RPBE//r2SCAN+rVV10 run on pristine Pt(111) surface, reaction Cl* + SiMe3* → SiMe3Cl (ligand's removal by a reducing agent's fragment; following SiMe3Cl → SiMe3* + Cl*; the grafted Si is bonded to one Pt of the surface), cell cross-section 1.07 nm² parallel to the surface (remark: not checked against measurements; its electronic state is in doubt) finished: barrier height = 1.08 eV, reverse barrier from the adsorbed products = 1.15 eV
CCSD(T)//ωB97X-D3(BJ) run on electron-impact dissociative attachment of HCOCl gas forming CHCl and O⁻ (remark: not checked against measurements; a ground state's spin is unsure; spin-contaminated) finished: reaction threshold energy from thermochemistry at 0 K = 6.31 eV
ωB97M-V/SMD//B3LYP-D4 with no outer waters run on [Cd(HPO4)(H2O)5]⁰(aq), distorted octahedral, singlet, ligand bound by 1 phosphoryl O, protonated at phosphoryl O; ligand, in any protonation state: phosphate finished: IAO net charge q(Cd) = 1.59 e, IAO fragment charge of the HPO4 ligand = -1.68 e, mean IAO partial charge on the H₂O ligands = 0.02 e, net atomic charge of the most positive H from IAO population analysis = 0.434 e
LAK on r2SCAN geometries run on amorphous Ga2O3, O atom (bonded to 3 Ga; 3.54 Å from the defect) at an O vacancy (charge 0; the missing O was bonded to 3 Ga; nearest metals Ga at 1.4 Å, Ga at 1.6 Å, Ga at 2.1 Å, Ga at 3.0 Å and Ga at 3.4 Å) (remark: such values missed their lab check; a learned potential made the glass) finished: ¹⁷O quadrupole coupling C_Q (eQV_zz/h) = 4.40 MHz